First-principles data

## Y2CoF8 (C2/m), (001) surface, ending in half a plane of Co over F
r2SCAN+U results
sphere-integrated magnetic moment of the topmost cobalt atoms: 2.52 μ_B